Computed values

Si(100)-(2×1):H with one H bonded to each Si of every dimer, band of the skeletal bend at N bonded to two C and Hf (mixed with the skeletal bend at Hf bonded to three N and Si; the 3rd highest in wavenumber of 3 such; 2 modes per cell) at the reacting site after the step Si-H* + Hf(NEt2)4 → Si-Hf(NEt2)3* + HNEt2, 1.2 nm² cell / PBEsol (remark: not checked against measurements; the product may have lower forms; rough, from few k-points) / infrared intensity (per cell, summed over both in-plane directions) 5.8 km/mol
the reaction NO* → N* + O* on Al-terminated NiAl(100) / optB88-vdW//rev-vdW-DF2 (remark: not checked against measurements) / reaction energy (each species adsorbed separately) -2.79 eV
gallium zinc oxide (amorphous, 5 Ga per 1 Zn), O atom (bonded to 2 Ga and 1 Zn at 1.81 to 1.96 Å), defect-free, quenched sample 5 / HSE06 on r2SCAN geometries (remark: such values missed their lab check; a learned potential made the glass) / quadrupole coupling C_Q of ¹⁷O 4.96 MHz
the aqueous cleavage of the Si-O bond of Si(OH)F2-OSiH3 (a cluster model of SiO2) by HF2⁻, 6 further explicit waters, etchant at 1 mol/L, associative path / r2SCAN-D4/SMD//B3LYP-D4 (remark: this method missed its lab check) / Gibbs energy barrier at 25 °C (largest rise from the reactants or any minimum reached first) 24.5 kJ/mol / log10 of the Eyring rate per bond in s⁻¹ (25 °C, 1 mol/L of etchant) 8.5